DFT results

hydroxyl-covered monoclinic ZrO<sub>2</sub>(001) with 7.5 bridged OH groups per nm², band of the bend of OH bonded to two Zr (mixed with the symmetric Zr-O stretch of OH bonded to two Zr; antisymmetric Zr-O stretch of OH bonded to two Zr; the 4th highest in wavenumber of 4 such; one mode per cell) at the reacting site before the step O-H* + SiMe3(NMe2) → O-SiMe3* + HNMe2, 1.1 nm² supercell | rev-vdW-DF2 (remark: not checked against measurements; less sure, as it couples to atoms that were held) | absolute IR intensity A per cell (E-field perpendicular to the surface): 2.5 km/mol
cubic NiSi<sub>2</sub> (nickel disilicide) (Fm-3m), tantalum on the nickel site (TaNi) | optB86b-vdW on r2SCAN geometries (remark: not checked against measurements) | Ta impurity formation energy, referenced to bulk Ta and bulk Ni: 2.73 eV
HCOOH on Ir(111) + 2.5 Me-amd/nm² precoverage, 1.61 nm² cell, Me-amd: N,N'-dimethylacetamidinate | RPBE//rev-vdW-DF2 (remark: the same calculation in rev-vdW-DF2 missed its lab check on clean surfaces; the clean surface's cell may differ in width; it binds differently on the clean surface) | weakening of adsorption relative to the clean surface (positive if weaker): -0.29 eV
wurtzite AlN(0001) capacitor with Ru(0001) electrodes under short-circuit boundary conditions, 8 cation planes thick, hcp Ru strained to fit the film, abrupt single-domain model, with 1/3 H added for each outermost cation at its top interface, polarized toward the top interface | r2SCAN+rVV10 (remark: not checked against measurements; sensitive to the k-mesh in the reference capacitor) | shift in the top-electrode electron injection barrier, referenced to the stoichiometric interface: -0.08 eV
ScF3(100) at its fivefold site, ligand transfer F* + SiHCl(CH3)2 → Cl* + SiHF(CH3)2, which hands Cl to a top Sc atom (originally bonded to 5 F), 1.62 nm² cell | transition-state theory on r2SCAN+rVV10 (remark: this method missed its lab check on barriers; a lower path may exist) | common logarithm of the reaction frequency per free site in s⁻¹ at 150 °C, gas supplied at 1 Torr: 3.0 | common logarithm of the reaction frequency per free site in s⁻¹ at 250 °C, gas supplied at 1 Torr: 2.4 | common logarithm of the reaction frequency per free site in s⁻¹ at 350 °C, gas supplied at 1 Torr: 1.9 | log10(k/s⁻¹) from the adsorbed state at 150 °C: 4.2 | log10(k/s⁻¹) from the adsorbed state at 250 °C: 5.7 | log10(k/s⁻¹) from the adsorbed state at 350 °C: 6.7
zircon-type hafnium silicate, phosphorus on the silicon site adjacent to phosphorus on the silicon site (PSi–PSi), charge 0, atom: P with 4 O at 1.54 to 1.55 Å, part of the defect | HSE06 ΔSCF on r2SCAN geometries (remark: such values missed their lab check, which had only other elements) | P 2p binding energy minus that of phosphorus substituting for silicon in charge state +1: -0.29 eV
adsorbate-free Cu(100) surface, ordered monolayer of the phosphonic acid C12H24F3O3P (R-PO(OH)2 → RPO3H* + ½ H2, R = 12,12,12-trifluorododecyl), molecular coverage 3.94 nm⁻², 1 per periodic cell | rev-vdW-DF2 (remark: this kind of calculation missed its lab check; such changes were mostly too negative) | work function shift relative to the uncoated surface: -0.03 eV
(0001) LaF<sub>3</sub>, reaction La* + F* + Htfac(g) → La(tfac)* + HF(g) (tfac = trifluoroacetylacetonate) at a top La atom (originally bonded to 9 F), surface unit cell of 1.33 nm² | ωB97M-V//r2SCAN+rVV10 (remark: not checked against measurements) | ΔE of ligand uptake: -0.33 eV
aqueous [Mo(C2H3O2)(H2O)5]²⁺, octahedral, quartet, ligand bound by 1 carboxyl O; ligand, in any protonation state: acetate | ωB97M-V/SMD//B3LYP-D4 with 12 explicit outer waters | total outer-water charge (IAO): 0.67 e
amorphous Ga-Zn oxide (Ga:Zn = 1:1), Zn atom (bonded to 4 O; 3.33 Å from the defect) at interstitial H (charge -1; as a hydroxyl; nearest metals Zn at 2.3 Å, Zn at 2.4 Å, Ga at 2.6 Å, Zn at 2.9 Å and Ga at 2.9 Å) | HSE06 on r2SCAN geometries (remark: such values missed their lab check; a learned potential made the glass; metals trap two of the electrons; includes a lasting rearrangement of the glass) | QCC C_Q for Zn-67: 37.4 MHz
bixbyite indium oxide, nitrogen on the oxygen site adjacent to an indium-site vacancy (NO–VIn), charge 0, spin 1, on the In site with 6 O at a mean 2.19 Å, about C1 symmetry, nucleus: In with 5 O at 2.10 to 2.20 Å and 1 N at 2.54 Å, 2.54 Å from the atom with the most spin | hybrid DFT (HSE06) (remark: the isotropic part lacks core polarization) | ¹¹⁵In hyperfine A-tensor eigenvalue with the smallest absolute value: 29.5 MHz | principal ¹¹⁵In hyperfine coupling constant of intermediate magnitude: 30.8 MHz | ¹¹⁵In hyperfine A-tensor eigenvalue with the largest absolute value: 57.0 MHz
Ga at the coincidence interface of Mo(110) with Ru(0001), one solute atom per 1.05 nm², matched at 15:16 surface cells, rotated by 24.7°, Ru strained by 3% and 0.9% | DFT (r2SCAN) (remark: this method missed its lab check; an idealized interface, with no sites tried inside the Ru) | free-surface minus interface segregation energy per solute atom (Rice-Wang, negative = embrittling), with the solute on the Mo fracture surface: -0.78 eV | change in work of separation per unit area (solute on the Mo fracture surface): -0.12 J/m2
elementary step Mo(NH<sub>3</sub>)P(PF<sub>3</sub>)<sub>2</sub>* → Mo(NH<sub>3</sub>)(PF<sub>3</sub>)<sub>2</sub>* + P* on β-Mo<sub>2</sub>N(001) (Mo/N termination) | r2SCAN+rVV10//rev-vdW-DF2 (remark: the same calculation in rev-vdW-DF2 missed its lab check; only an estimate, as no saddle converged) | reaction barrier measured from the adsorbed reactant: 0.15 eV
Co (Fm-3m), Ti-Ti pair (Ti on Co's site), 108-site supercell | DFT (r2SCAN) (remark: this method missed its lab check on indium's pairs in Cu and Ag; r2SCAN overstates cobalt's moment) | E<sub>bind</sub> for the most energetically favourable geometry found (positive if bound): 0.101 eV
ferroelectric orthorhombic hafnium oxide, tantalum on the hafnium site (TaHf), charge -2, spin 1/2, about C1 symmetry, nucleus: Hf with 7 O at 2.04 to 2.24 Å, 3.38 Å from the atom with the most spin | PBEsol on HSE06 geometries (remark: this charge is never the stable one; the electron may be partly the host's own) | site spin magnetisation (Voronoi-cell integration): 0.013 electrons
AlN (P63mc) with S on 2.78% of the N sites (1.3×10²¹ cm⁻³), periodic array of neutral dopants, at the undoped r2SCAN lattice, site symmetry m, no spin-orbit coupling | DFT (r2SCAN) (remark: not checked against measurements) | conduction band velocity normalized to the undoped band's at the level one electron per dopant would reach (corrected for the dopant array's band folding): 0.94 | spectral weight of the unfolded conduction band at the level corresponding to one electron per dopant: 84 % | relative S weight in conduction-band states at the one-electron-per-dopant filling level: 2.8 % | replaced-atom character of the undoped conduction band at the energy corresponding to a filling of one electron per dopant: 1.0 %
initially bare TiN(100), then modified (added O: 11.2 per nm²), recoil ejection of Ti from the surface, kick along the outward normal to the Ti atom, which has 1 Ti-N and 4 Ti-O bonds to the surface and lies 0.42 Å below the highest atom, 0.71 nm² cell at 0 K, one trajectory after a recoil of 23.52 eV | r2SCAN molecular dynamics | spin moment inside the atomic spheres of the titanium at 53.42 fs: 2.22 μB | spin moment inside the atomic spheres of the titanium at 66.7 fs: 2.22 μB | spin moment inside the atomic spheres of the titanium at 81.44 fs: 2.29 μB | spin moment inside the atomic spheres of the titanium at 94.71 fs: 2.34 μB | spin moment inside the atomic spheres of the titanium at 111.42 fs: 2.37 μB
aqueous conversion of [Sr(HSO4)(H2O)7]⁺ (square antiprismatic, singlet, ligand bound by 1 sulfuryl O, protonated at sulfuryl O) to [Sr(HSO4)(H2O)6]⁺ (dodecahedral, singlet, ligand bound by 2 sulfuryl O, protonated at sulfuryl O), balanced by liquid water; ligand, in any protonation state: sulfate | LC-ωPBE-D3(BJ)/SMD//B3LYP-D4 with no outer waters (remark: not checked against measurements) | ΔG° at 25 °C: 0.4 kJ/mol
Rh interstitial in a-Si<sub>2</sub>N<sub>2</sub>O, averaged over the lowest-energy site in each cell | HSE06 on r2SCAN geometries (remark: not checked against measurements; a learned potential made the glass; the guest binds to a flaw of the glass in some cells; inside a band) | charge-state transition level (3+/2+) referenced to the VBM: -0.67 eV
a-InZnO (In:Zn = 2:1), In atom (neighbours O at 2.13, 2.17, 2.17 and 2.18 Å; nearest metal Zn at 3.10 Å; 2.05 Å from the defect) with the most spin in its sphere at an O vacancy holding one H (charge 0; as H on metal; the missing O was bonded to 2 In and 1 Zn; nearest metals In at 2.1 Å, In at 2.2 Å, Zn at 2.8 Å, In at 3.5 Å and Zn at 3.7 Å) | HSE06 on r2SCAN geometries (remark: a learned potential made the glass; it may ionize in a larger cell; this form is never the stable one in HSE06) | s-orbital spin population in the atom's PAW sphere: 0.182 electrons | p component of the local spin magnetization in the PAW sphere: 0.088 electrons | d-orbital spin population in the atom's PAW sphere: 0.004 electrons
uncoated RuO<sub>2</sub>(110) substrate, ordered monolayer of the alcohol C12H26O (R-OH → RO* + H*, R = dodecyl, H* on a surface anion), molecular coverage 5.1 nm⁻², 2 per periodic cell | BEEF-vdW on rev-vdW-DF2 geometries (remark: not checked against measurements; r2SCAN+rVV10's magnetism here may be an artefact; protons moved, so the layer isn't quite the equation's product; without spin, though the layer may be magnetic) | energy of reaction per attached molecule starting from the unfunctionalised substrate and the gas (negative if downhill): -1.82 eV
amorphous Al<sub>2</sub>O<sub>3</sub> on an amorphous InGaZnO<sub>4</sub> substrate, Al atom (bonded to 5 O at 1.75 to 2.06 Å; 2.1 Å from the defect's centre; 5.1 Å into the amorphous Al2O3 from the interface) at an O vacancy (charge +2; 4.3 Å into the amorphous Al2O3 from the interface) in a stack | PBEsol ΔSCF on HSE06 geometries (remark: atoms' shifts narrowly missed their lab check; one small model of the interface; includes a wider rearrangement of the stack; the frozen core made Al's shifts 12% off in test molecules) | Al 2p core-level shift relative to the same atom in the defect-free structure: 0.96 eV | Al 2p binding-energy shift excluding final-state screening, vs. the same atom with no defect: 0.94 eV | final-state component of the Al 2p CLS vs. the same atom in the defect-free cell: 0.02 eV
the aqueous cleavage of the Ge-Ge bond of Ge(GeH3)(OH)F-GeH3 (a cluster model of germanium) by water, 3 further explicit waters, in pure water, associative path | ωB97M-V/SMD//B3LYP-D4 (remark: this method missed its lab check) | electronic energy ΔE of the product complex referenced to the free reactants: -30.2 kJ/mol
clean GaAs(001)-c(4×4)β surface, reaction NH2N(CH3)2(g) → NH2* + N(CH3)2* (dissociative adsorption) at the two atoms of one dimer (bare As and bare As), middle dimer in its block, cell area 1.28 nm² | rev-vdW-DF2//r2SCAN+rVV10 (remark: not checked against measurements) | adsorption energy before reaction (negative if bound): -0.45 eV